According to ωB97X-D3(BJ), the transition state of the gas-phase ligand exchange SiH(CH3)2(N(CH3)2) + BH3 → SiH2(CH3)(N(CH3)2) + BH2CH3 (singlet PES) has an incipient B–C bond distance of 1.92 Å and a Mayer bond order between the bond-forming B and C atoms of 0.46.